Simulation summary

## one-monolayer-thick NbOI2 nanosheet adopting the NbOI2 structure type, at +4% strain along the metal-oxygen chain axis with the other axis held, in a form with no polar shift, on the polar form's lattice
DFT (LDA) results
remark: not checked against measurements
energy relative to the polar form: 150.98 meV per 8-atom cell